Calculations on Li8NbO6 (No. 2) with DFT-r2SCAN yield a highest lattice vibrational frequency of 778 cm⁻¹, a highest longitudinal-optic mode frequency at the Brillouin zone centre of 778 cm⁻¹, an average phonon wavenumber of 411 cm⁻¹, a ΘD from the first moment of the phonon DOS of 788 K, a largest gap in the phonon spectrum of 15 cm⁻¹ and a vibrational zero-point energy of 76.4 meV atom⁻¹.